Calculated properties

r2SCAN predicts that Ca<sub>2</sub>YIn<sub>3</sub> in P4/mmm, no. 123 has a number of electrons in occupied 4d states per Y atom of 2.1, a centre of gravity of the occupied Y 4d states with respect to the Fermi energy of -1.98 eV, a number of electrons in occupied 5s states per In atom of 1.4, a centre of gravity of the occupied In 5s states with respect to the Fermi energy of -5.48 eV, a number of electrons in occupied 5p states per In atom of 2.6 and a centre of gravity of the occupied In 5p states with respect to the Fermi energy of -1.78 eV.

r2SCAN gives Ag<sub>3</sub>ReCl<sub>2</sub>F<sub>6</sub> in C2/m, no. 12 a number of electrons in occupied 4d states per Ag atom of 9.9, a silver 4d band centre (filled states only, valence band top at zero) of -2.18 eV, a number of electrons in occupied 5d states per Re atom of 4.0, a rhenium 5d band centre (filled states only, valence band top at zero) of -5.06 eV, a number of electrons in occupied 3p states per Cl atom of 5.6 and a chlorine 3p band centre (filled states only, valence band top at zero) of -3.30 eV.

r2SCAN predicts that TiO(SeO<sub>4</sub>) in Pnma, no. 62 has a number of electrons in occupied 3d states per Ti atom of 1.9, a titanium 3d band centre (filled states only, valence band top at zero) of -3.36 eV, a number of electrons in occupied 4p states per Se atom of 1.3, a selenium 4p band centre (filled states only, valence band top at zero) of -6.07 eV, a number of electrons in occupied 2p states per O atom of 4.8 and an oxygen 2p band centre (filled states only, valence band top at zero) of -2.65 eV.

r2SCAN predicts that CsNa<sub>2</sub>Cl<sub>3</sub>·2H<sub>2</sub>O in C2/c, no. 15 has a number of electrons in occupied 5p states per Cs atom of 6.0, a cesium 5p band centre (filled states only, valence band top at zero) of -5.92 eV, a number of electrons in occupied 2p states per O atom of 5.0, an oxygen 2p band centre (filled states only, valence band top at zero) of -3.77 eV, a number of electrons in occupied 1s states per H atom of 0.4 and a hydrogen 1s band centre (filled states only, valence band top at zero) of -6.50 eV.

r2SCAN+U+rVV10 gives SrCoI<sub>4</sub> in I4<sub>1</sub>/amd, no. 141 a number of electrons in occupied 3d states per Co atom of 7.4, a cobalt 3d band centre (filled states only, valence band top at zero) of -3.53 eV, a number of electrons in occupied 5p states per I atom of 5.6 and an iodine 5p band centre (filled states only, valence band top at zero) of -1.23 eV.

r2SCAN predicts that LaSc<sub>2</sub>Ru in P4/mmm, no. 123 has a number of electrons in occupied 4d states per Ru atom of 7.5 and a centre of gravity of the occupied Ru 4d states with respect to the Fermi energy of -2.16 eV.

r2SCAN gives Sc<sub>3</sub>RhGa<sub>3</sub> in C2/m, no. 12 a number of electrons in occupied 4p states per Ga atom of 2.6 and a centre of gravity of the occupied Ga 4p states with respect to the Fermi energy of -2.35 eV.

r2SCAN predicts that LiTaSe3 in C2 has a number of electrons in occupied 5d states per Ta atom of 3.6, a number of electrons in occupied 4p states per Se atom of 4.6 and a selenium 4p band centre (filled states only, valence band top at zero) of -2.30 eV.

r2SCAN gives Y<sub>3</sub>Pt<sub>12</sub>Ga in P4/mmm, no. 123 a number of electrons in occupied 4p states per Ga atom of 2.1 and a centre of gravity of the occupied Ga 4p states with respect to the Fermi energy of -4.99 eV.

r2SCAN gives Fe₄CrTa in P-3m1 a number of electrons in occupied 5d states per Ta atom of 4.1, a centre of gravity of the occupied Ta 5d states with respect to the Fermi energy of -2.62 eV, a number of electrons in occupied 3d states per Cr atom of 4.9, a centre of gravity of the occupied Cr 3d states with respect to the Fermi energy of -2.39 eV, a number of electrons in occupied 3d states per Fe atom of 6.8 and a centre of gravity of the occupied Fe 3d states with respect to the Fermi energy of -2.72 eV.

r2SCAN gives V<sub>5</sub>Mo<sub>4</sub>Co in P4/mmm, no. 123 a number of electrons in occupied 3d states per V atom of 3.9, a centre of gravity of the occupied V 3d states with respect to the Fermi energy of -1.77 eV, a number of electrons in occupied 4d states per Mo atom of 5.4, a centre of gravity of the occupied Mo 4d states with respect to the Fermi energy of -2.26 eV, a number of electrons in occupied 3d states per Co atom of 7.7 and a centre of gravity of the occupied Co 3d states with respect to the Fermi energy of -2.61 eV.

r2SCAN+rVV10 gives oxonium hydrogen sulfate in P2<sub>1</sub>/c, no. 14 a number of electrons in occupied 1s states per H atom of 0.4, a hydrogen 1s band centre (filled states only, valence band top at zero) of -8.00 eV, a number of electrons in occupied 3p states per S atom of 1.3, a sulfur 3p band centre (filled states only, valence band top at zero) of -6.03 eV, a number of electrons in occupied 2p states per O atom of 4.9 and an oxygen 2p band centre (filled states only, valence band top at zero) of -3.30 eV.

r2SCAN predicts that Pd<sub>2</sub>AgTl in P4/mmm, no. 123 has a number of electrons in occupied 6p states per Tl atom of 1.9 and a centre of gravity of the occupied Tl 6p states with respect to the Fermi energy of -3.68 eV.

r2SCAN gives Pt<sub>2</sub>InGa in P2<sub>1</sub>/m, no. 11 a number of electrons in occupied 5d states per Pt atom of 9.0, a centre of gravity of the occupied Pt 5d states with respect to the Fermi energy of -3.50 eV, a number of electrons in occupied 5s states per In atom of 1.2, a centre of gravity of the occupied In 5s states with respect to the Fermi energy of -5.75 eV, a number of electrons in occupied 5p states per In atom of 1.8 and a centre of gravity of the occupied In 5p states with respect to the Fermi energy of -3.80 eV.

r2SCAN+rVV10 gives LiTl<sub>2</sub>AgSe<sub>2</sub> in Ibam, no. 72 a number of electrons in occupied 6s states per Tl atom of 1.8, a thallium 6s band centre (filled states only, valence band top at zero) of -4.85 eV, a number of electrons in occupied 6p states per Tl atom of 1.1, a number of electrons in occupied 4d states per Ag atom of 9.8, a silver 4d band centre (filled states only, valence band top at zero) of -3.77 eV and a number of electrons in occupied 4p states per Se atom of 4.8.

r2SCAN gives CsKSb<sub>2</sub>O<sub>4</sub> in C2, no. 5 a number of electrons in occupied 5p states per Sb atom of 1.7, an antimony 5p band centre (filled states only, valence band top at zero) of -3.28 eV, a number of electrons in occupied 2p states per O atom of 5.1 and an oxygen 2p band centre (filled states only, valence band top at zero) of -2.73 eV.

r2SCAN+rVV10 gives C<sub>8</sub>H<sub>6</sub>BrN<sub>3</sub>O in P-1, no. 2 a number of electrons in occupied 2p states per C atom of 2.7, a carbon 2p band centre (filled states only, valence band top at zero) of -4.82 eV, a number of electrons in occupied 1s states per H atom of 0.7, a hydrogen 1s band centre (filled states only, valence band top at zero) of -5.48 eV, a number of electrons in occupied 2p states per O atom of 4.6 and an oxygen 2p band centre (filled states only, valence band top at zero) of -3.24 eV.

r2SCAN+rVV10 predicts that C<sub>18</sub>H<sub>17</sub>N<sub>3</sub>S<sub>2</sub> in P2<sub>1</sub>, no. 4 has a number of electrons in occupied 3p states per S atom of 4.1 and a sulfur 3p band centre (filled states only, valence band top at zero) of -2.40 eV.

r2SCAN gives HfNb2Ga in Cmcm a number of electrons in occupied 4p states per Ga atom of 2.4 and a centre of gravity of the occupied Ga 4p states with respect to the Fermi energy of -2.39 eV.

r2SCAN predicts that ScZrTa<sub>2</sub>C<sub>4</sub> in I4/mmm, no. 139 has a number of electrons in occupied 3d states per Sc atom of 1.9, a number of electrons in occupied 4d states per Zr atom of 2.8, a number of electrons in occupied 5d states per Ta atom of 3.6, a number of electrons in occupied 2p states per C atom of 3.4 and a centre of gravity of the occupied C 2p states with respect to the Fermi energy of -3.54 eV.

r2SCAN+rVV10 predicts that K<sub>2</sub>PdVS<sub>4</sub> in Fddd, no. 70 has a number of electrons in occupied 3p states per K atom of 6.0, a centre of gravity of the occupied K 3p states with respect to the Fermi energy of -13.87 eV, a number of electrons in occupied 4d states per Pd atom of 8.9, a centre of gravity of the occupied Pd 4d states with respect to the Fermi energy of -2.93 eV, a number of electrons in occupied 3d states per V atom of 3.8 and a centre of gravity of the occupied V 3d states with respect to the Fermi energy of -2.78 eV.

r2SCAN gives Y<sub>8</sub>Ga<sub>3</sub>Se<sub>4</sub>S in R-3m, no. 166 a number of electrons in occupied 4d states per Y atom of 2.0, a centre of gravity of the occupied Y 4d states with respect to the Fermi energy of -2.77 eV, a number of electrons in occupied 4s states per Ga atom of 1.2, a centre of gravity of the occupied Ga 4s states with respect to the Fermi energy of -6.02 eV, a number of electrons in occupied 4p states per Ga atom of 2.5 and a centre of gravity of the occupied Ga 4p states with respect to the Fermi energy of -1.17 eV.

r2SCAN+rVV10 predicts that KPbAcCl<sub>6</sub> in P4<sub>2</sub>nm, no. 102 has a number of electrons in occupied 5f states per Ac atom of 0.4, an actinium 5f band centre (filled states only, valence band top at zero) of -1.18 eV, a number of electrons in occupied 3p states per Cl atom of 5.5 and a chlorine 3p band centre (filled states only, valence band top at zero) of -1.35 eV.

r2SCAN gives elemental silicon in P2<sub>1</sub>/m, no. 11 a number of electrons in occupied 3p states per Si atom of 2.8 and a silicon 3p band centre (filled states only, valence band top at zero) of -3.86 eV.

r2SCAN gives PaPuP<sub>2</sub> in R-3m, no. 166 a number of electrons in occupied 3p states per P atom of 3.4 and a centre of gravity of the occupied P 3p states with respect to the Fermi energy of -3.01 eV.

r2SCAN predicts that SrGaGe in P6<sub>3</sub>/mmc, no. 194 has a number of electrons in occupied 4p states per Ge atom of 3.3 and a centre of gravity of the occupied Ge 4p states with respect to the Fermi energy of -2.83 eV.

r2SCAN predicts that Cs<sub>2</sub>Zn(N<sub>3</sub>)<sub>4</sub> in Pca2<sub>1</sub>, no. 29 has a number of electrons in occupied 5p states per Cs atom of 6.0, a cesium 5p band centre (filled states only, valence band top at zero) of -6.77 eV, a number of electrons in occupied 3d states per Zn atom of 9.9, a zinc 3d band centre (filled states only, valence band top at zero) of -4.99 eV, a number of electrons in occupied 2p states per N atom of 3.3 and a nitrogen 2p band centre (filled states only, valence band top at zero) of -4.17 eV.

r2SCAN predicts that Co<sub>2</sub>AsTe in P-6m2, no. 187 has a number of electrons in occupied 5s states per Te atom of 1.8, a centre of gravity of the occupied Te 5s states with respect to the Fermi energy of -12.41 eV, a number of electrons in occupied 5p states per Te atom of 4.3 and a centre of gravity of the occupied Te 5p states with respect to the Fermi energy of -4.37 eV.

r2SCAN predicts that Ca<sub>5</sub>Ge<sub>3</sub>F in I4/mcm, no. 140 has a number of electrons in occupied 4s states per Ge atom of 1.7, a centre of gravity of the occupied Ge 4s states with respect to the Fermi energy of -7.59 eV, a number of electrons in occupied 4p states per Ge atom of 4.1, a centre of gravity of the occupied Ge 4p states with respect to the Fermi energy of -1.35 eV, a number of electrons in occupied 2p states per F atom of 5.8 and a centre of gravity of the occupied F 2p states with respect to the Fermi energy of -7.32 eV.

r2SCAN+rVV10 predicts that SrCa<sub>2</sub>Cl<sub>6</sub> in P-31m, no. 162 has a number of electrons in occupied 3p states per Cl atom of 5.8 and a chlorine 3p band centre (filled states only, valence band top at zero) of -1.09 eV.

r2SCAN gives Cu14ZnAs in Amm2 a number of electrons in occupied 4p states per As atom of 4.1 and a centre of gravity of the occupied As 4p states with respect to the Fermi energy of -5.08 eV.

r2SCAN+rVV10 gives Ba<sub>4</sub>Pd in C2/c, no. 15 a number of electrons in occupied 5p states per Ba atom of 6.0, a centre of gravity of the occupied Ba 5p states with respect to the Fermi energy of -14.56 eV, a number of electrons in occupied 4d states per Pd atom of 9.7 and a centre of gravity of the occupied Pd 4d states with respect to the Fermi energy of -3.15 eV.